HSE06 on r2SCAN+rVV10 geometries gives a freestanding ZrO2 membrane with (010) faces and 7 cation layers, derived from the monoclinic P21/c polymorph (clean surface) (remark: not checked against measurements; the k-mesh can miss a band edge) an electron affinity (from the bulk band edge, mean of both faces) of 3.60 eV. r2SCAN+rVV10 gives a Pca2_1 Hf0.5Zr0.5O2 (110) slab in vacuum (8 cation layers) (polar axis along c, alternating Hf and Zr planes, 3 HF adsorbed per 37 Å² surface cell on each side) (remark: not checked against measurements; sensitive to the arrangement of H; the k-mesh can miss a band edge) an electron affinity (from the bulk band edge, mean of both faces) of 3.32 eV. r2SCAN+rVV10 gives a free-standing (110) film of 8 cation layers cut from monoclinic (P21/c) HfO2 (1×2 cell, bare) (remark: not checked against measurements; the k-mesh can miss a band edge) an electron affinity (from the bulk band edge, mean of both faces) of 1.64 eV. r2SCAN+rVV10 predicts that a self-standing TiO2(210) film of 2 cationic layers derived from the bulk brookite structure (orientation given in the axes of a 9.2 × 5.4 × 5.1 Å cell, both faces clean) (remark: not checked against measurements; the k-mesh can miss a band edge) has an electron affinity (from the bulk band edge, mean of both faces) of 4.57 eV.